(11-20) NaSr17Cu18P18 surface in P-3m1, #164 | r2SCAN | surface energy per unit area 1.00 J/m^2
(1 3 0) Hf5TaGe4 surface in P4/m, #83 | r2SCAN | surface energy per unit area 2.16 J/m^2
Co2TaGa in Fm-3m, (331) surface | r²SCAN+rVV10 | surface energy per unit area 3.10 J/m^2
(2-1-11) PdAu2Te6 surface in P-31m, #162 | optB86b-vdW | surface energy per unit area 0.42 J/m^2
YSi2 in P6/mmm, (11-22) surface | r2SCAN | surface energy per unit area 0.66 J/m^2
(11-20) Sb2TeS2 surface in R3m, #160 | r²SCAN+rVV10 | surface energy per unit area 0.44 J/m^2
(1 1 0) TaW3B4 surface in Pmm2, #25 | r2SCAN | surface energy per unit area 2.62 J/m^2
(1 0 1) SrPd2Al9 surface in I4_1/amd, #141 | r2SCAN | surface energy per unit area 0.84 J/m^2
(01-15) Ti3Ir3Al2 surface in R3m, #160 | PBEsol | surface energy per unit area 2.30 J/m^2
(0 0 1) BaSrGdBiO6 surface in P-1, #2 | r²SCAN+rVV10 | surface energy per unit area 1.18 J/m^2
TiPdCu2 in Pmmn, (100) surface | r2SCAN | surface energy per unit area 1.81 J/m^2
Sc7Ru2Te2 in Imm2, (031) surface | r2SCAN | surface energy per unit area 0.95 J/m^2